Computed values

We ran r²SCAN+U+rVV10 on α-VTeO₄ and found that its mean combined spin moment of each V atom and the polarization it induces is 1 μB.

We ran r²SCAN+U on triclinic Fe₂Na₁₄O₉ (P1̄) and found that its mean combined spin moment of each Fe atom and the polarization it induces is 4 μB.

When LiBaVCl6 (P312) is calculated with r²SCAN+U+rVV10, the mean combined spin moment of each V atom and the polarization it induces is 2 μB.

When hexagonal Cr₂N₉H₂₄I₃ (P6₃/mmc) is calculated with DFT-r2SCAN, the mean combined spin moment of each Cr atom and the polarization it induces is 2.9 μB.

When tetragonal FeRbF₄ (P4/mmm) is calculated with r²SCAN+U, the mean combined spin moment of each Fe atom and the polarization it induces is 5 μB.

We ran DFT-r2SCAN on MnGe2Te2F2 (P-4m2) and found that its mean combined spin moment of each Mn atom and the polarization it induces is 4.83 μB.

We ran DFT-r2SCAN on monoclinic MnPS₃ (C2/m) and found that its mean combined spin moment of each Mn atom and the polarization it induces is 4.94 μB.

We ran DFT-r2SCAN on orthorhombic CrTiSi (Pnma) (remark: With all its spins parallel, the crystal lies 31 meV per spin above this order in r2SCAN, which is far less than in the model. So its spins don't follow the model, and none of these values can be relied on) and found that its mean combined spin moment of each Cr atom and the polarization it induces is 1.53 μB.

When tetragonal RhGeO₄ (I4₁md) is calculated with DFT-r2SCAN, the mean combined spin moment of each Rh atom and the polarization it induces is 0.99 μB.

When monoclinic RuPtSr₂O₆ (C2/m) is calculated with DFT-r2SCAN, the mean combined spin moment of each Pt atom and the polarization it induces is 0.61 μB and the mean combined spin moment of each Ru atom and the polarization it induces is 2.6 μB.

We ran DFT-r2SCAN on monoclinic RuCaO₄F (C2/m) and found that its mean combined spin moment of each Ru atom and the polarization it induces is 1 μB.

We ran r²SCAN+U+rVV10 on monoclinic Co₂CeBr₈ (C2/c) and found that its mean combined spin moment of each Co atom and the polarization it induces is 3 μB.